First-principles data

Within LC-ωPBE, Li3As (P63/mmc) is found to have a calculated largest gap near EF of 5.181 eV and a calculated electronic gap between occupied and empty levels of 5.181 eV.
Neutral antisite Sc on the Y sublattice (site 3 of 3) in monoclinic Y3Sc4AlN8 (P2, No. 3) (32-site supercell) was studied in r²SCAN, where its calculated largest gap near EF equals 0.616 eV and its calculated electronic gap between occupied and empty levels equals 0.616 eV.
Neutral antisite Zn on the Mg sublattice (site 2 of 2) in monoclinic Mg2Cd3ZnTe6 (Cm, No. 8) (36-site supercell) was studied in PBEsol, where its calculated largest gap near EF equals 1.075 eV and its calculated electronic gap between occupied and empty levels equals 1.075 eV.
Within HSE06, Cd on the In site (site 1 of 5) in monoclinic In5Ga2P2As5 (Cm, No. 8) (site fraction 1/20) is found to have a calculated largest gap near EF of 0.557 eV and a calculated electronic gap between occupied and empty levels of 0.000 eV.
Within mBEEF, Br on the Se site (next to 1 Ag and 3 Pt) in monoclinic Pt2AgSe4 (P2/m, No. 10) (site fraction 1/16) is found to have a calculated largest gap near EF of 0.296 eV and a calculated electronic gap between occupied and empty levels of 0.000 eV.
triclinic Pb6SSe2Te3 (P1, No. 1) was studied in HSE06, where its calculated largest gap near EF equals 0.806 eV and its calculated electronic gap between occupied and empty levels equals 0.806 eV.
Within HSE06, triclinic Sn3Ge2Si2 (P1, No. 1) is found to have a calculated largest gap near EF of 0.286 eV and a calculated electronic gap between occupied and empty levels of 0.286 eV.
Within sX-LDA, triclinic Sr2B2S5 (P1, No. 1) is found to have a calculated largest gap near EF of 3.309 eV and a calculated electronic gap between occupied and empty levels of 3.309 eV.
Hf on the vanadium site in cryolite-type sodium hexafluorovanadate(III) (site fraction 1/4) was studied in PBEsol, where its calculated largest gap near EF equals 4.918 eV and its calculated electronic gap between occupied and empty levels equals 0.000 eV.
Within HSE06, Na on the In site in perovskite lanthanum indate (site fraction 1/8) is found to have a calculated largest gap near EF of 4.057 eV, a calculated electronic gap between occupied and empty levels of 0.190 eV, a total spin magnetic moment of the cell of 2 μB and a highest spin magnetic moment among all atomic sites of 0.272 μB.
Within HSE06, Fe on the Ag site in chalcopyrite silver gallium telluride (site fraction 1/8) is found to have a calculated largest gap near EF of 0.823 eV, a calculated electronic gap between occupied and empty levels of 0.823 eV, a total spin magnetic moment of the cell of 3 μB and a highest spin magnetic moment among all atomic sites of 2.886 μB. Experiment gives undoped AgGaTe2 (chalcopyrite, I-42d) a band gap of 1.35 eV.
Within HSE06, stannite Cu2HgSnSe4 (I-42m) is found to have a calculated largest gap near EF of 0.358 eV and a calculated electronic gap between occupied and empty levels of 0.358 eV. Experiment gives Cu2HgSnSe4 (I-42m) a band gap of 0.17 eV (tetragonal).